formula  symmetry  system  functional  lowest optical phonon at the zone centre (negative if imaginary) [cm⁻¹]
paramontroseite O₂V  -  ε_biax = +1.2% in the (010) plane  SevenNet-0 (machine-learned potential)  44.58
InN₄ScY₂  #123  -  PET-MAD-S 1.6 (machine-learned potential)  -81.20